DFT results

Sn on Ru's site in amorphous Ru80P20, mean over sites by PBEsol on r2SCAN geometries (remark: the same calculation in r2SCAN missed its lab check; a learned potential made the glass; some hops end in hardly any well; only 2 sites gave a value; sites were chosen for an easy hop of the host's atom) -> Ea(vacancy hop) − Ea(Ru self-hop), from barrier difference minus vacancy binding -0.70 eV
substitutional gold on an ruthenium site in a-Ru80P20, arithmetic mean over sites by PBEsol on r2SCAN geometries (remark: the same calculation in r2SCAN missed its lab check; a learned potential made the glass; sites were chosen for an easy hop of the host's atom) -> Ea(vacancy hop) − Ea(Ru self-hop), from barrier difference minus vacancy binding -0.77 eV